gas-phase electron-impact dissociative ionization e + TeOF2 → TeF2⁺ + O + 2e | CCSD(T)//ωB97X-D3(BJ) (remark: not checked against measurements) | thermochemical threshold at 0 K 13.67 eV
Si32C16O48H32 model of organosilicate glass (SiCOH) in which one bridge in four is CH2, one H2 molecule, at one cell's bottleneck, centred 1.87 Å from the nearest atom of the undisturbed glass, closest contact H to H 1.93 Å | r²SCAN on r²SCAN+rVV10 geometries (remark: not checked against measurements; the glass is a bond-switching model) | overall permeation barrier along the optimal minimum-energy path (MEP) through the glass, referenced to the isolated gas species 0.16 eV | energy barrier for diffusion along the easiest path through the glass (highest point minus lowest-energy site) 0.19 eV
the gas-phase reaction Si(nPr)(OMe)3 → SiH(OMe)3 + propene | transition-state theory on PBE0-D3(BJ) (remark: not checked against measurements) | log10 of the first-order rate coefficient at the high-pressure limit, in s⁻¹, at 200 °C -22.7 | log10 of the first-order rate coefficient at the high-pressure limit, in s⁻¹, at 300 °C -16.5 | log10 of the first-order rate coefficient at the high-pressure limit, in s⁻¹, at 400 °C -12.1
complex between the products HfF3I and HF of the gas-phase HfF4 + HI protolysis, singlet | ωB97X-D3(BJ) | d(Hf–F) for the bond broken by the reaction 2.42 angstrom | Mayer bond order (MBO) of the Hf–F bond cleaved during the reaction 0.22 | d(H–I) for the bond broken by the reaction 2.56 angstrom | Mayer bond order (MBO) of the H–I bond cleaved during the reaction 0.09 | Hf–I distance (bond formed in the reaction) 2.74 angstrom | Mayer bond order (MBO) of the Hf–I bond created during the reaction 0.90
gaseous c-C4HF7, name: heptafluorocyclobutane | binary-encounter-Bethe (BEB) theory on Hartree-Fock orbitals with an ωB97M-V threshold (remark: not checked against measurements; its ionization threshold is unsure) | electron-impact total ionization cross section (TICS) at 100 eV 11.8 Å² | electron-impact total ionization cross section (TICS) at 200 eV 11.1 Å² | electron-impact total ionization cross section (TICS) at 500 eV 7.51 Å² | electron-impact total ionization cross section (TICS) at 1000 eV 4.82 Å²
wz-ZnO:Li,B with 8.33% Li and 8.33% B as percentages of all cation sites, stress-free, one quasi-random Zn40Li4B4O48 cell, single domain | DFT-r2SCAN (remark: not checked against measurements) | piezoelectric stress constant e33 1.36 C m⁻² | piezoelectric stress constant e31 -0.39 C m⁻² | piezoelectric stress constant e15 -0.41 C m⁻² | effective thin-film piezoelectric coefficient e31,f -1.01 C m⁻²
aqueous-phase displacement of H2O from the [Mn(H2O)6]²⁺ ion by Cl⁻ to form [MnCl(H2O)5]⁺ | PBE0-D3(BJ)/SMD//B3LYP-D4 with no outer waters (remark: the same calculation in ωB97M-V/SMD missed its lab check; the method's mean absolute error on like measurements is 8.8 log units) | common logarithm of the equilibrium binding constant at 25 °C 8.7
gas-phase dissociative ionization e⁻ + ZrCpF3 → ZrCpF2⁺ + F + 2 e⁻ | ωB97M-V//ωB97X-D3(BJ) (remark: not checked against measurements) | thermochemical threshold at 0 K 13.20 eV